Simulation summary

Task: estimate the DFT-PBEsol result for perovskite (BaTiO3)_8 containing 3 Ba-site Nd and 3 Ti-site Al (one special quasirandom structure, stress-free) (remark: not checked against measurements).
Answer: energy relative to 0.625 perovskite BaTiO3 + 0.375 perovskite NdAlO3 206.4 meV per formula unit